Computed values

crystal	symmetry	system	theory	remark	result	expt.
GeAsSe	Pnna	sheet, 3 layers	r2SCAN+D3(BJ)	-	ionization potential (IP) 5.86 eV	-
Al3Cu2Co	P4/mmm, No. 123	neutral cobalt-on-aluminum antisite defect (next to 6 Al and 8 Cu), 24-atom cell, from the pure elements	MACE-MPA-0 (machine-learned potential)	-	defect formation enthalpy ΔHf 0.14 eV	-
Sn2Cu2Ag	C2/m, No. 12	-	DFT (PBEsol)	-	V/N 17.7 A^3/atom	-
Cu	-	(111) film, about 10 Å thick, with Sb for the outermost Cu	DFT (PBEsol)	-	mean distance to the closest neighbouring atom 2.525 angstrom; geometric thickness (center to center of the outermost atoms) 9.218 angstrom; minimum distance d_min from a substitution site to any atom in the rest of the slab 2.942 angstrom	-
Pt2CuAl2	P3m1	Li substituting for Pt (next to 5 Al, 3 Cu and 3 Pt), 1 in 12	DFT (PBEsol)	-	DOS near EF (about ±0.4 eV) 0.398 states/eV per atom	-
Ga2CdPdSr	P4/nmm, No. 129	(100) surface plane, 6.6 Å film	DFT (PBEsol)	-	mean distance to the closest neighbouring atom 2.689 angstrom; slab thickness d between the centres of the outermost atoms 4.434 angstrom; min. internuclear distance 2.465 angstrom	-
Cu2Co	I4/mmm, No. 139	-	DFT (PBEsol)	-	lattice parameter a 2.449 angstrom; c-axis lattice parameter 11.00 angstrom; mass density 9.364 g/cm³; mean distance to the closest neighbouring atom 2.449 angstrom; min. internuclear distance 2.449 angstrom	-
Al6NiCoRu	P3m1, No. 156	(11-20) surface plane, 8.1 Å film	DFT (PBEsol)	-	mean distance to the closest neighbouring atom 2.398 angstrom; slab thickness d between the centres of the outermost atoms 6.229 angstrom; min. internuclear distance 2.341 angstrom	-
NiCo2RuSi8	P4/mmm, No. 123	zinc-for-cobalt substitution, 1 in 4	DFT (PBEsol)	-	c-axis lattice parameter 5.459 angstrom; average distance from the dopant site to its 8 nearest neighbors 2.480 angstrom; volume change per atom 3.064 %	-
B20 cobalt monosilicide	-	(001) surface plane, 6.6 Å film	DFT (PBEsol)	-	mean distance to the closest neighbouring atom 2.280 angstrom; slab thickness d between the centres of the outermost atoms 5.060 angstrom; min. internuclear distance 2.261 angstrom	-
Sn2GeSi	-	slab model of the (010) surface, about 8 Å thick (on the ordered crystal's own axes)	DFT (PBEsol)	doubtful	DOS near EF (about ±0.2 eV) 0.498 states/eV per atom	-
antifluorite magnesium germanide	Fm-3m, No. 225	(111) surface plane, 14.7 Å film	DFT (PBEsol)	-	ionization potential (IP) 3.29 eV	-
NaMoO2	R-3m	(11-20) surface, 8.5 Å film	DFT (r2SCAN)	doubtful: it includes the strain energy of another functional's geometry	specific surface energy 1.21 J m⁻²	-
Nb2CN	Imm2, No. 44	-	DFT (r2SCAN)	-	DOS near EF (about ±0.4 eV) 0.487 states/eV per atom	-
aluminum oxide	R3m, No. 160	-	DFT (PBEsol)	-	computed largest gap near EF 3.980 eV; computed energy gap between occupied and unoccupied states 3.980 eV	Al2O3 (phase not stated): band gap = 8.8 eV (approximate)
HfTaSi2	R-3m	neutral Si vacancy, 28-atom cell	DFT (PBEsol)	-	avg. 1NN radial relaxation around the defect (+ outward, − inward) 0.015 angstrom; maximum host-atom displacement 0.049 angstrom	-